At the r²SCAN level, a neutral Ta-on-Zn antisite in Pd9 Ta1 Zn2 [P4/mmm] (48-atom simulation cell, with respect to the elemental phases) shows an energy of formation of -1.29 eV.

According to PET-MAD-S 1.6 (machine-learned potential), a neutral Cu vacancy in NiCuAl [I4mm] (27-atom cell, from the pure elements) has an energy of formation of 1.07 eV.

At the r²SCAN level, a neutral vacancy on the Sc sublattice in Al1 In1 Sc1 Y1 [F-43m] (32-atom simulation cell, with respect to the elemental phases) shows an energy of formation of 1.53 eV.

At the HSE level, a neutral vacancy on the Au sublattice in Au1 Ga1 Ti1 Zn1 [Pmmm] (32-atom simulation cell, with respect to the elemental phases) (remark: doubtful: it includes the strain energy of another functional's geometry) shows an energy of formation of 1.79 eV.

At the HSE level, a neutral O interstitial in Cd4 Mg1 O8 Zn3 [P3m1] (48-atom simulation cell, with respect to the elemental phases) (remark: doubtful: it includes the strain energy of another functional's geometry) shows an energy of formation of 1.18 eV.

At the r²SCAN level, a neutral vacancy on the Sc sublattice (14-fold site) in O1 Sc4 [Pm-3m] (O-rich environment, 35 atoms per supercell) shows an energy of formation of 0.12 eV.

According to SevenNet-l3i5 (machine-learned potential), a neutral vacancy on the Rh sublattice in Pt1 Rh3 [P63/mmc] (Pt-rich environment, 24 atoms per supercell) has an energy of formation of 0.75 eV.

According to HSE, a neutral Pd-on-Ga antisite in Ga1 Pd1 Rh1 [I4mm] (27-atom simulation cell, with respect to the elemental phases) (remark: doubtful: it includes the strain energy of another functional's geometry) has an energy of formation of 2.19 eV.